Computed values

Formula; Symmetry; System; Functional; Remark; Specific surface energy [J/m²]
beta-strontium carbodiimide(11-20) surface; -; film thickness 5.9 Å; CHGNet 0.3.0 (machine-learned potential); -; 0.42
CaGaRh2Si(100) surface; #129; film thickness 6.2 Å; HISS; doubtful: it includes the strain energy of another functional's geometry; 1.43